First-principles data

* rhombohedral lutetium zirconium nitride LuZrN2 (No. 166): DFT-r2SCAN bulk modulus K 227 GPa
* orthorhombic ZrSiSb (No. 62): DFT-r2SCAN bulk modulus K 107 GPa
* rhombohedral sodium tantalum boride NaTaB3 (No. 166): DFT-r2SCAN bulk modulus K 105 GPa
* cubic dysprosium aluminum oxide Dy5Al3O12 (No. 230): DFT-r2SCAN bulk modulus K 164 GPa
* NiPd2AlSi2 (Pnma): DFT-r2SCAN bulk modulus K 160 GPa
* tetragonal strontium thorium antimonide SrTh5Sb3 (No. 139): r2SCAN+rVV10 bulk modulus K 70 GPa
* monoclinic NiCo2W2TaB3 (No. 14): DFT (LDA) bulk modulus K 352 GPa
* rhombohedral MoB6O12 (No. 148): r2SCAN+rVV10 bulk modulus K 21 GPa